Calculated properties

Sc6PtTe2 (P-62m), (10-10) surface, 20.1 Å film | PBEsol | near-Fermi-level density of states (DOS, window half-width ≈ 0.2 eV): 1.177 states/eV per atom
NbPtCu(11-20) (#187), 6.5 Å slab | r2SCAN+SOC | near-Fermi-level density of states (DOS, window half-width ≈ 0.2 eV): 0.753 states/eV per atom
Sc2Pd2Sn(0001) (#166), 14.7 Å slab | PBEsol | near-Fermi-level density of states (DOS, window half-width ≈ 0.2 eV): 0.612 states/eV per atom
In3Te (#166) | HSE06 | near-Fermi-level density of states (DOS, window half-width ≈ 0.2 eV): 0.354 states/eV per atom | average electron speed at the Fermi level: 10.39 10⁵ m/s
YRh2Zn4(100) (#136), 3.7 Å slab | PBEsol | near-Fermi-level density of states (DOS, window half-width ≈ 0.2 eV): 0.401 states/eV per atom
Ca3Pt4Ga2 (C2/m), (110) surface, 7.8 Å film | r2SCAN+SOC (remark: doubtful) | near-Fermi-level density of states (DOS, window half-width ≈ 0.2 eV): 0.431 states/eV per atom
ZrIrAs(11-20) (#187), 10.8 Å slab | LDA | near-Fermi-level density of states (DOS, window half-width ≈ 0.2 eV): 0.471 states/eV per atom
HfTiNbSn, (110) slab, ≈12 Å thick, Sn → Pb substitution at the outermost Sn sites | HSE12+SOC | near-Fermi-level density of states (DOS, window half-width ≈ 0.2 eV): 0.555 states/eV per atom